monoclinic Sr₄CrO₆ (strontium chromium oxide) (C2/c, monoclinic); PBE+U; largest local spin magnetic moment μ_spin: 2.100 μ_B
rhombohedral MnVO₃ (manganese vanadium oxide) (R-3, rhombohedral); HSEsol; largest local spin magnetic moment μ_spin: 4.033 μ_B